Calculated properties

transition-state theory on optB88-vdW//r2SCAN+rVV10 (no better than guessing on published processes) run on OH-terminated Cu₂O(100) (5.6 bridging groups per nm², a model for native Cu oxide) relative to OH-terminated amorphous SiO₂ (4.1 groups per nm²), initial uptake of HfCl4 after the inhibitor butanethiol (100 Pa; a layer with a one-molecule gap in each cell wherever it stays), precursor partial pressure 10 Pa (remark: r2SCAN+rVV10 missed its lab check on sticking probabilities; first steps on ideal surfaces, not a film's selectivity; one patch of a glass that a learned potential made; the limits are for a further step that takes 1 s or no time; the slab has a lower form; this approach missed its lab check on selectivity) finished: lower limit of log10 of the uptake rate on oxidised Cu over that on SiO₂ at 150 °C = -12.5, lower limit of log10 of the uptake rate on oxidised Cu over that on SiO₂ at 250 °C = -10.9, lower limit of log10 of the uptake rate on oxidised Cu over that on SiO₂ at 350 °C = -9.8, log10(rox-Cu/r_SiO₂) upper bound (150 °C) = -10.6, log10(rox-Cu/r_SiO₂) upper bound (250 °C) = -9.4, log10(rox-Cu/r_SiO₂) upper bound (350 °C) = -8.5